Simulation summary

ZrGeSiN₄ (Imma, #74) / HSE / calculated E_gap 1.59 eV
C4H12F4O2Se2Sn2 (P-1), +2.4% uniaxial strain along [100] / rVV10 / calculated E_gap 3.41 eV
Ag3CuSe2 (R-3m) / HSE / calculated E_gap 2.29 eV
Ti8Fe6IrPt (I4/mmm), -1% biaxial strain in the (110) plane / HSE12s / calculated E_gap 0.00 eV
Zn₂PbSe₄ (I-4, #82) / evGW@r²SCAN / calculated E_gap 0.88 eV
CdSnO₃ (R-3, #148), at p = 10 GPa / HSE / calculated E_gap 3.12 eV [expt.: CdSnO3 (ilmenite, R-3) at ambient pressure: band gap 3.07 eV]
ordered Cd₀.₂₅Hg₀.₂₅Zn₀.₅S (C2, #5) / HSEsol / calculated E_gap 1.94 eV
ordered In₁.₂₅Al₀.₇₅NAs (R3m, #160) / WC / calculated E_gap 0.00 eV
Ba₃La₆CoCu₂ (P-31m, #162) / HSE / calculated E_gap 0.00 eV
Li2WF6 (P-31m), P-31m order with 33% unlike pairs / r²SCAN / calculated E_gap 0.00 eV
Na₂H₄InO₄I (P4/nmm, #129) / HSE / calculated E_gap 4.42 eV
Pb₄As₂O (I4mm, #107), cell parameters taken from Ba₄As₂O / GW (G0W0@r²SCAN) / calculated E_gap 0.34 eV
ordered Hf₀.₂₅Zr₀.₅Ti₀.₂₅O₂ (C222, #21), biaxial ε∥ = -3%, (010) plane / HSE / calculated E_gap 4.90 eV
Nb₅Re₂ (R-3m, #166) / GGA-PBEsol / calculated E_gap 0.00 eV
InGa₆N₇ (R3, #146) / HSE / calculated E_gap 2.51 eV
La2Te3 (Fddd) / optB88-vdW / calculated E_gap 1.05 eV [expt.: La2Te3 (I-43d): band gap 1.4 eV]